| Crystal | Symmetry | Functional | Result |
|---|---|---|---|
| AlRhU | P-62m, No. 189 | r2SCAN | color coordinate L* 79; colour parameter a* -1; CIE 1976 b* coordinate 7; C*ab 7 |
| NiLaSi2 | Cmcm, No. 63 | r2SCAN | ρλ along the worst axis 25.8 ×10⁻¹⁶ Ω m² |
| Sn6In2Mg | C2/m, No. 12 | r2SCAN | 5p-projected electron count per Sn site in the occupied bands 2.7; occupied Sn 5p band center relative to the Fermi level -2.85 eV |
| Ni6GeSb | Pmm2, No. 25 | r2SCAN | Vzz at the Ge nucleus 1.29 ×10²¹ V/m²; (Vxx − Vyy)/Vzz at the Ge site 0.54; absolute value of the nuclear quadrupole coupling constant of germanium 6.11 MHz; highest Ge NQR frequency 0.995 MHz; Vzz at the Sb nucleus 1.18 ×10²¹ V/m²; (Vxx − Vyy)/Vzz at the Sb site 0.65 |
| AlPt2ScBa | I-4m2, No. 119 | r2SCAN | ε2^inter(3 eV) 12; ε2^inter(5 eV) 7.6 |
| V4MnNiO12 | C2, No. 5 | r2SCAN+U shifted to the HSE06 gap | calculated absorption onset relative to the band gap 0.04 eV; direct-transition absorption onset at α = 10 × 10⁴ cm⁻¹ 3.01 eV; direct optical absorption coefficient α at λ = 589 nm 0.00 per μm; maximum theoretical PV efficiency for a 0.5-micrometer-thick absorber (direct absorption only) 7.7 % |
| TaTeSe | P21/m | r2SCAN+rVV10 | atomic volume 25.0 Å³/atom |
| AuPd6Sr2Sb | C2/m, No. 12 | r2SCAN | 5p-projected electron count per Sb site in the occupied bands 3.4; occupied Sb 5p band center relative to the Fermi level -3.80 eV |